{"compound": "Cr3FeCo4", "space_group": "No. 139", "method": "PET-OMat-S (machine-learned potential)", "compression modulus [GPa]": 151}